Computed values

formula & space group & case & method & remark & result \\
\hline
cyclo[CCHCHCHCHCH]* on Rh(211) & - & - & RPBE//rev-vdW-DF2 & the same calculation in rev-vdW-DF2 missed its lab check & energy of formation from CH$_{4}$(g) and H$_{2}$(g) 7.08 eV \\
gas-phase insertion reaction of SiCl$_{2}$ with MoO$_{2}$Br$_{2}$ giving MoO$_{2}$(SiBrCl$_{2}$)Br & - & - & CCSD(T)//ωB97X-D3(BJ) & the same calculation in ωB97M-V missed its lab check on transition metals' reaction enthalpies; a species has a lower, rearranged form & ΔH$_{rxn}$ at 298 K -107.2 kJ mol⁻¹ \\
W(110) (bare) against a-Si$_{3}$N$_{4}$ terminated by NH$_{2}$ at 4.3 per nm² and NH at 4.3 per nm² & - & initial uptake of Mo(CO)6 after the inhibitor 3-hexyne (100 Pa; a layer with a one-molecule gap in each cell wherever it stays), under 10 Pa of precursor & transition-state theory on optB88-vdW//r2SCAN+rVV10 (no better than guessing on published processes) & r2SCAN+rVV10 missed its lab check on sticking probabilities; first steps on ideal surfaces, not a film's selectivity; one patch of a glass that a learned potential made; the slab has a lower form; this approach missed its lab check on selectivity; uptake on W(110) may be too high & log10 of the uptake rate ratio of W(110) to Si$_{3}$N$_{4}$ at 150 °C 10.4; log10 of the uptake rate ratio of W(110) to Si$_{3}$N$_{4}$ at 250 °C 9.2; log10 of the uptake rate ratio of W(110) to Si$_{3}$N$_{4}$ at 350 °C 8.4 \\
diamond cubic Si & Fd-3m & Sb on Si's site next to interstitial N, charge +1, spin 1/2, about Cs symmetry, nucleus: Si with 1 N at 1.77 Å and 3 Si at 2.33 to 2.44 Å, 3.04 Å from the atom with the most spin & HSE06 hybrid DFT & sensitive to the k-mesh & Voronoi spin population of the atom 0.016 electrons; site-projected net spin of s character (PAW sphere) 0.006 electrons; p-orbital spin population in the atom's PAW sphere 0.005 electrons; d contribution to the site's PAW-sphere spin magnetisation 0.001 electrons \\
Hf2Si & I4/mcm & interstitial Si, in an open site, not as a dumbbell, lowest such form found & r2SCAN + dilute-defect thermodynamics & not checked against measurements & apparent defect formation energy at 300 °C, stoichiometric composition 4.72 eV; E$_{f}$^eff (300 °C, 0.2 at.% excess Hf) 7.34 eV; E$_{f}$^eff (300 °C, 0.2 at.% excess Si) 2.92 eV \\
Rh3Te4 & C2/m & r2SCAN structure, axes b < c < a & GGA-PBEsol & - & Fermi velocity averaged over the Fermi surface 4.78 ×10⁵ m/s \\
O-vacancy defect near the interface of an amorphous La$_{2}$O$_{3}$ film on amorphous SiO$_{2}$ & - & 1.8 Å into the amorphous La2O3 from interface 1, total charge 0, reaction: the O vacancy + H2 → 2 H on its cations & HISS & one path at one site in one model; the products have a lower arrangement; a lower spin state wasn't relaxed; not checked against measurements & reverse activation energy 2.80 eV \\
fluorinated wurtzite ZnO(10-10), with 11.9 F per nm² & - & ligand transfer F* + HI → I* + HF, which hands I to a top Zn atom (originally bonded to 4 F and 1 O), 1.34 nm² cell & r2SCAN+rVV10 & the surface is metastable, as it has a lower form & TS Bader partial charge on the reacting Zn atom 1.46 e; TS Bader partial charge on the reacting F atom -0.73 e; TS Bader partial charge on the reacting H atom 0.39 e; TS Bader partial charge on the reacting I atom -0.30 e \\
a parallel bilayer of WSe2 sliding from AbA BcB to AbA CaC stacking & - & at +1% biaxial strain, sites lettered from the bottom, anions in capitals & DFT-LDA & not checked against measurements & monolayer C$_{11}$^2D 123.5 N/m; monolayer C$_{12}$^2D 22.0 N/m \\
symmetric (111)[1$\bar{1}$0] tilt boundary of a β-Sn bicrystal & - & - & r2SCAN meta-GGA & not checked against measurements & Griffith work of fracture of the perfect crystal on the boundary planes 1.05 J/m^2 \\
gas-phase reaction PMe2F → PMe2 + F & - & - & CCSD(T)//PBE0-D3(BJ) & - & bond-breaking enthalpy at 298 K 495.5 kJ mol⁻¹ \\
hydroxylated bixbyite Y$_{2}$O$_{3}$(111), OH_br density = 3.1 nm⁻² (br = bridging) & - & reaction OH* + MeSO3H → O3SMe* + H2O (surface group's replacement), 1.94 nm² supercell & r2SCAN+rVV10 & the saddle covers only a later part of the step; the saddle may be that of another motion & zero-point-energy correction to the energy barrier from the initial state of the path -0.01 eV; ZPE correction to the transition state energy, referenced to the separated reactants 0.04 eV \\
β-Si3N4(0001) with 6.0 NH2 and 6.0 NH per nm² & - & etch step (*N)2SiF2 + Cl2(g) → (*N)SiClF2 + *NCl (Cl2 breaking the Si-N back bond; once the site has reacted with 1 HF; the site also has a dative bond to *NH2), 1.50 nm² cell & RPBE//r2SCAN+rVV10 & not checked against measurements & ΔE$_{ads}$ before reaction (negative if bound) 0.07 eV; reaction energy with the separated reactants as the zero of energy 2.02 eV \\
BaSi & Cmcm & r2SCAN structure, axes c < a < b & HSE06 + Boltzmann transport with a constant mean free path & not checked against measurements & transverse Lorentz-force magnetoresistance Δρ/ρ (mean over three axes, B × MFP = 100 T nm) 2.7 %; transverse Lorentz-force magnetoresistance Δρ/ρ (mean over three axes, B × MFP = 1000 T nm) 120 %; longitudinal orbital MR ratio [ρ(B) − ρ(0)]/ρ(0) at Bℓ = 100 T nm, three-axis mean 0.39 %; longitudinal orbital MR ratio [ρ(B) − ρ(0)]/ρ(0) at Bℓ = 1000 T nm, three-axis mean 4.7 % \\
Σ19 (532)[-111] symmetric tilt grain boundary in fcc Al & - & - & PBEsol + Landauer transport & the same calculation in r2SCAN missed its lab check & AR 0.313 fΩ m²; average reflection probability R 31.8 %; G/A (Landauer) 1.015 ×10¹⁵ S/m² \\
CoSi & P2$_{1}$3 & self-supporting film (orientation (100), thickness 1.75 nm), 32 atomic layers, both surfaces Co/Si-terminated and cut 0.87 Å above the next Co/Si plane, T = 300 K, transport along the higher-conductivity in-plane <100> direction, projected onto atomic spheres & r2SCAN meta-GGA & magnetic here, unlike the bulk, perhaps spuriously; functionals differ widely on its moments & fraction of the ballistic conductance carried by layer 1 from the top (Co) 3.7 %; fraction of the ballistic conductance carried by layer 2 from the top (Si) 0.8 %; fraction of the ballistic conductance carried by layer 3 from the top (Si) 1.1 %; fraction of the ballistic conductance carried by layer 4 from the top (Co) 8.1 %; fraction of the ballistic conductance carried by layer 5 from the top (Co) 4.3 %; fraction of the ballistic conductance carried by layer 6 from the top (Si) 0.3 % \\